Calculated properties

## Mg6In2O (P4/mmm)
TM results
ΔH_f: -0.58 eV per atom

## As1 Ca4 Ge1 (P4/mmm), on the lattice of Ca4SnAs
r²SCAN+D3(BJ) results
DOS within ~0.2 eV of E_F: 0.433 states/eV per atom